isolated slab of 6 cation layers cleaved from bulk rutile TiO₂ (P42/mnm) along the (110) plane, 2×1 in-plane supercell, bare slab, 1 Ta replacing Ti plus 1 N replacing O in a 38 Å² cell, dopants in the topmost cation layer by r2SCAN+rVV10 (remark: not checked against measurements) → solution energy (taking up monoclinic TaON and giving off rutile TiO2) 0.286 eV per Ta, change on doping in the vacuum-level step (face near the dopants minus far face) -0.28 eV
vacuum-separated HfO₂ (100) slab containing 6 cation planes and constructed from the non-centrosymmetric orthorhombic structure (space group Pca2_1), Ps ∥ c, clean 1×2 surface supercell, 1 Ta_Hf and 1 N_O per 51 Å² cell, placed in cation layer 2 by r2SCAN+rVV10 (remark: not checked against measurements; the doped film is only metastable) → solution energy (taking up monoclinic TaON and giving off monoclinic HfO2) 0.372 eV per Ta, change on doping in the vacuum-level step (face near the dopants minus far face) -0.12 eV
isolated slab with 6 metal-atom layers built from bulk P21/c Hf₀.₅Zr₀.₅O₂ in the (001) orientation, Hf and Zr in alternate planes, 2×1 cell, bare, doped with 1 Ta for Hf and 1 N for O per 53 Å² cell, dopants in the outermost cation layer at the face with the lower vacuum level before doping by r2SCAN+rVV10 (remark: not checked against measurements) → solution energy (taking up monoclinic TaON and giving off monoclinic HfO2) -0.134 eV per Ta, change on doping in the vacuum-level step (face with the higher vacuum level before doping minus face with the lower vacuum level before doping) 0.39 eV